Simulation summary

Calculations on an atomically thin sheet of gallium telluride (GaTe) (#160) (number of layers: 2) with LDA (remark: doubtful) yield an ionization energy of 5.04 eV. As measured, GaTe (C2/m) has an ionisation energy of 4.95 eV.

Calculations on the (100) R-Nb2O5 surface (t_film = 6.4 Å) with PBEsol yield an ionization energy of 5.84 eV. Experiment gives Nb2O5 (phase not stated) an ionisation energy of 7.79 eV.

Calculations on a sheet of InGaSe2 (P-3m1) (1 layer) with HSE06 (remark: doubtful) yield an ionization energy of 6.56 eV.

With PBEsol, we obtain for a (100) slab of cesium palladium iodide (Cs2PdI6) (#139) (t_film = 9.2 Å) an ionization energy of 5.76 eV.